First-principles data

- Lu9Al3SO2 [P-3m1]: r²SCAN mass per unit volume 9.176 g/cc, average nearest-neighbor distance 2.510 Å, cell length a 6.648 Å, c 8.130 Å, mean bond length between the Lu site and its 2 nearest neighbours 2.351 Å
- Co3GeO4 [I-42m]: r²SCAN+rVV10 ΔHf -1.02 eV/atom
- Ni₃Mg₂Ba [P4/mmm]: r²SCAN+rVV10 average volume per atom 17.2 Å^3/atom
- Pt₃MoS₈ [C2/m], keeping the MoPt₃Se₈ lattice: BEEF-vdW (remark: doubtful: the average over energy may be far from the value at the Fermi level itself, and can even change the other way) density of states within about 0.4 eV of the Fermi energy 0.358 states/eV per atom